Computed values

crystal & case & theory & remark & l = 0 component of the spin population in the atom's PAW augmentation sphere [electrons] & p component of the local spin magnetization in the PAW sphere [electrons] \\
\hline
amorphous InGaZnO4 of low density (5.24 g/cm³) & O atom (neighbours Ga at 1.82 Å (which has 4 O), In at 2.08 Å (4 O), In at 2.18 Å (6 O); 2.75 Å from the defect) at an O vacancy (charge +1; the missing O was bonded to 1 In, 1 Ga and 1 Zn; nearest metals In at 1.8 Å, Zn at 2.1 Å, Ga at 2.8 Å, In at 3.0 Å and Ga at 3.3 Å) & LAK on r2SCAN geometries & a learned potential made the glass; this form is never the stable one in HSE06 & 0.006 & 0.062 \\